Computed values

HSE06 run on thortveitite-type indium disilicate, -2% uniaxial strain along [001] finished: calculated smallest direct gap = 4.799 eV, energy relative to the unstrained cell = 2.347 meV/atom, uniaxial stress, positive in tension = -3.086 GPa
OFR2 run on YAu2As2 in P-3m1 finished: energy of formation = -0.6 eV/atom
PET-MAD-S 1.6 (machine-learned potential) run on SnPbSi2O8 in Cmm2 finished: volume = 10 Å³/atom
r2SCAN+SOC run on VAu in P4/nmm finished: density of states within about 0.2 eV of the Fermi level = 0.616 states/eV per atom, largest spin moment on one atom = 0.815 μB, largest orbital moment on one atom, in size = 0.002 μB
r2SCAN run on Ni2WCu in P4/mmm finished: elastic constant C13 = 193.6 GPa, elastic constant C33 = 243.8 GPa, elastic constant C44 = 146.7 GPa, Poisson's ratio (Hill average) = 0.323, longitudinal speed of sound in a polycrystal = 5.246 km/s, transverse speed of sound in a polycrystal = 2.683 km/s
PET-OMat-S (machine-learned potential) run on NbMo2C2N in Amm2 finished: volume = 11 Å³/atom
PBEsol run on Zr2GaC in R3m finished: calculated band gap = 0.0 eV
rVV10 run on Hf3S3SeTe2 in P31m finished: lowest optical phonon at the zone centre (negative if imaginary) = 57.22 cm⁻¹
LDA run on YPt2Cu in P4/mmm, on the lattice of YPt2Pd finished: density of states within about 0.2 eV of the Fermi level = 0.189 states/eV per atom, mean Fermi velocity = 6.937 10⁵ m/s
rev-vdW-DF2 run on InGa2TeSSe in Cm (remark: doubtful: it includes the strain energy of another functional's geometry) finished: energy of mixing from InGa2Te2Se and InGa2S2Se in the Cm structure = 11.31 meV/atom
HSE06 run on LuTaS4 in C2/c, +1.5% uniaxial strain along [001] finished: calculated smallest direct gap = 1.423 eV, energy relative to the unstrained cell = 1.967 meV/atom, uniaxial stress, positive in tension = 2.002 GPa
SevenNet-l3i5+D3(BJ) (machine-learned potential) run on HgIn4As4S in R3m finished: lowest optical phonon at the zone centre (negative if imaginary) = 21.73 cm⁻¹
PET-OMAD-S (machine-learned potential) run on PdAgZn in I4mm (remark: without LO-TO splitting) finished: top optical phonon = 199 cm-1
LDA run on Cu5Ga in Cmmm (remark: doubtful: it includes the strain energy of another functional's geometry) finished: energy of formation = -0.1 eV/atom
r2SCAN run on Y3SiC in Pm-3m finished: bulk modulus = 90 GPa
HSE06 run on MgZrIrNi in F-43m finished: energy of formation = -0.6 eV/atom